First-principles data

According to r2SCAN+rVV10, the Ti$_{5}$Si$_{3}$(10-10) [P6$_{3}$/mcm]/TiPtSn(110) [F-43m] interface (remark: this method failed a lab check: work of separation) has a work of separation per unit area of 3.55 J/m^2.
At the r2SCAN+rVV10 level, the Zn$_{2}$SnO$_{4}$(010) [Imma] [spinel (110)]/Li$_{2}$Se(110) [Fm-3m] interface shows a work of separation per unit area of 1.77 J/m^2, a shortest distance across the interface of 1.86 angstrom and an interfacial dipole shift of 0.01 eV.
According to r2SCAN+rVV10, the YIr$_{2}$(110) [Fd-3m]/SrBi$_{2}$O$_{4}$(100) [C2/m] interface (remark: this method failed a lab check: work of separation) has a work of separation per unit area of 1.59 J/m^2.
According to r2SCAN+rVV10, Pbam Ru5Si3(010) on Pnna BiNbO4(100) (remark: this method failed a lab check: work of separation) has a work of separation per unit area of 1.91 J/m^2.
At the r2SCAN+rVV10 level, the CaAg(111) [Cmcm]/Nb$_{3}$Te$_{4}$(11-20) [P6$_{3}$/m] interface shows a work of separation per unit area of 1.12 J/m^2, a shortest distance across the interface of 2.82 angstrom and a work function of CaAg minus that of Nb$_{3}$Te$_{4}$ of -1.33 eV.
According to r2SCAN+rVV10, Cr(110) on a Sn-terminated Ti$_{2}$SnC(0001) substrate has an interface separation energy of 3.23 J/m^2, a W$_{ad}$ (capped at 2γ_metal) of 3.23 J/m^2, a contact angle (CA) of 88 ° and a separation between the metal and substrate slabs of 2.38 angstrom.
According to r2SCAN+rVV10, In(101) on HfO2(111) (baddeleyite structure) (remark: this method failed a lab check: a work of adhesion's change between two substrates) has an interface separation energy of 0.57 J/m^2, a W$_{ad}$ (capped at 2γ_metal) of 0.57 J/m^2 and a contact angle (CA) of 85 °.
According to r2SCAN+rVV10, the PbSe(100) [Fm-3m]/CaMg$_{2}$N$_{2}$(0001) [P-3m1] interface has a work of separation per unit area of 0.71 J/m^2, a shortest distance across the interface of 2.45 angstrom and an interfacial dipole shift of 0.87 eV.
At the r2SCAN+rVV10 level, the Bi$_{12}$GeO$_{20}$(100) [I23]/GaN(100) [F-43m] interface shows a work of separation per unit area of 2.93 J/m^2, a shortest distance across the interface of 1.84 angstrom and an interfacial dipole shift of -4.00 eV.
According to r2SCAN+rVV10, Pnma Ni2Ge(101) on Ibam Ti6Ge5(011) has a work of separation per unit area of 4.01 J/m^2, a shortest distance across the interface of 2.26 angstrom and a work function of Ni$_{2}$Ge minus that of Ti$_{6}$Ge$_{5}$ of 0.97 eV.
According to r2SCAN+rVV10, the Ca$_{4}$P$_{2}$O(001) [I4/mmm]/MgB$_{4}$(101) [Pnma] interface has a work of separation per unit area of 2.01 J/m^2, a shortest distance across the interface of 2.08 angstrom and an interfacial dipole shift of -0.80 eV.
At the r2SCAN+rVV10 level, Fm-3m Li2Se(110) on Pm-3m SrMnO3(110) shows a work of separation per unit area of 0.85 J/m^2, a shortest distance across the interface of 1.79 angstrom and an interfacial dipole shift of -0.48 eV.
According to r2SCAN+rVV10, Fm-3m ScSb(100) on Pnma CaH2(001) (remark: this method failed a lab check: work of separation) has a work of separation per unit area of 0.82 J/m^2.
According to r2SCAN+rVV10, Rh(111) on a Ti-terminated Ti$_{2}$AlN(0001) substrate (remark: this method failed its lab check) has an interface separation energy of 6.44 J/m^2, a W$_{ad}$ (capped at 2γ_metal) of 5.34 J/m^2 and a contact angle (CA) of 0 °.
According to r2SCAN+rVV10, the CuCl(110) [F-43m]/Si(110) [Fd-3m] interface has a work of separation per unit interface area of 1.42 J/m^2, a minimum film–substrate interatomic distance of 2.20 angstrom and a potential step due to the interface dipole of -0.16 eV.
At the r2SCAN+rVV10 level, the AlB$_{2}$(10-11) [P6/mmm]/NbC(100) [Fm-3m] interface shows a work of separation per unit area of 1.84 J/m^2, a shortest distance across the interface of 1.63 angstrom and a work function of AlB$_{2}$ minus that of NbC of 0.85 eV.
At the r2SCAN+rVV10 level, P-4m2 InGaAs2(100) [zincblende (110)] on Fm-3m Cs2PtCl6(110) shows a work of separation per unit area of 0.24 J/m^2, a shortest distance across the interface of 2.69 angstrom and an interfacial dipole shift of -0.50 eV.
According to r2SCAN+rVV10, the MoN(10-10) [P6$_{3}$mc]/ZrOS(100) [P2$_{1}$3] interface (remark: this method failed a lab check: work of separation) has a work of separation per unit area of 3.03 J/m^2.
At the r2SCAN+rVV10 level, Pd(111) on a Mo$_{5}$Si$_{3}$(101) substrate (remark: this method failed its lab check) shows an interface separation energy of 4.55 J/m^2, a W$_{ad}$ (capped at 2γ_metal) of 3.78 J/m^2 and a contact angle (CA) of 0 °.
At the r2SCAN+rVV10 level, Fe(110) on a SrVO$_{3}$(110) substrate shows an interface separation energy of 2.03 J/m^2, a W$_{ad}$ (capped at 2γ_metal) of 2.03 J/m^2, a contact angle (CA) of 107 ° and a separation between the metal and substrate slabs of 1.23 angstrom.
At the r2SCAN+rVV10 level, the AlAs(110) [F-43m]/SrWO$_{4}$(001) [I4$_{1}$/a] interface shows a work of separation per unit area of 0.85 J/m^2, a shortest distance across the interface of 1.86 angstrom and an interfacial dipole shift of 0.97 eV.
According to r2SCAN+rVV10, the Cu$_{3}$Al(001) [Pmmn]/AgBr(100) [Fm-3m] interface (remark: this method failed a lab check: work of separation) has a work of separation per unit area of 1.39 J/m^2.
At the r2SCAN+rVV10 level, the Ti$_{5}$Si$_{3}$(10-10) [P6$_{3}$/mcm]/Bi$_{2}$Ti$_{4}$O$_{11}$(100) [C2/c] interface (remark: this method failed a lab check: work of separation) shows a work of separation per unit area of 3.06 J/m^2.
According to r2SCAN+rVV10, the RuO$_{2}$(100) [P4$_{2}$/mnm]/AlP(110) [F-43m] interface (remark: this method failed a lab check: work of separation) has a work of separation per unit area of 2.11 J/m^2.